First-principles data

At the r2SCAN, of the electrons alone, at long wavelengths level, TlPbLuF6 [F-43m] shows a refractive index n of 1.595 and a Δn of 0.000.
According to r2SCAN, of the electrons alone, at long wavelengths, indium monosulfide [I4/mmm] has a refractive index n of 3.360 and a Δn of 0.280.
According to r2SCAN, of the electrons alone, at long wavelengths, LiSbSe$_2$ [R$\bar{3}$m] has a refractive index n of 3.519 and a Δn of 0.848.
According to r2SCAN, of the electrons alone, at long wavelengths, V$_3$LuSm$_2$O$_{12}$ [I4$_1$/a] has a refractive index n of 2.156 and a Δn of 0.095.
At the r2SCAN, of the electrons alone, at long wavelengths level, chalcopyrite copper aluminum diselenide [I$\bar{4}$2d] shows a refractive index n of 2.637 and a Δn of 0.013. Experiment gives it a refractive index of 2.6 (chalcopyrite).
At the r2SCAN, of the electrons alone, at long wavelengths level, chalcopyrite NaPN$_2$ [I$\bar{4}$2d] shows a refractive index n of 1.945 and a Δn of 0.015.
At the r2SCAN, of the electrons alone, at long wavelengths level, TlC4N3 [P-1] shows a refractive index n of 1.738 and a Δn of 0.331.
According to r2SCAN, of the electrons alone, at long wavelengths, NaBCl4 [I-42m] has a refractive index n of 1.595 and a Δn of 0.013.
At the r2SCAN, of the electrons alone, at long wavelengths level, CsGaO2 [Cmmm] shows a refractive index n of 1.682 and a Δn of 0.037.
At the r2SCAN, of the electrons alone, at long wavelengths level, lithium tetrachloroiodate [P$\bar{1}$] shows a refractive index n of 1.980 and a Δn of 0.545.
At the r2SCAN, of the electrons alone, at long wavelengths level, Cs2InF5 [P4/mmm] shows a refractive index n of 1.427 and a Δn of 0.030.
According to r2SCAN, of the electrons alone, BCN [P3m1] has a refractive index n of 2.228 and a Δn of 0.037.